First-principles data

Within r²SCAN+rVV10, a single S adatom on the Cu(110) surface (remark: this method missed its lab check on barriers) is found to have an adatom migration barrier for hopping in the most favourable direction of 0.405 eV and a hopping diffusion barrier E_hop along the next-easiest direction after the easiest of 1.050 eV.

Within r²SCAN+rVV10 + transition-state theory with a kT/h prefactor, a near-interface O vacancy in the nitrided SiO2/4H-SiC system on the polar (0001) and (000-1) faces (0.6 Å into the amorphous SiO2 from interface 2, the C face, (000-1), of 4H-SiC against nitrided SiO2, total charge 0, reaction: Si-C + H2O → Si-OH + H-C) (remark: one path at one site in one model; an end point may not be fully relaxed; may include a change elsewhere in the stack; not checked against measurements) is found to have a log10 of the ZPE-corrected reverse rate constant in s⁻¹ at 125 °C of -11.5 and a log10 of the ZPE-corrected reverse rate constant in s⁻¹ at 400 °C of -1.3.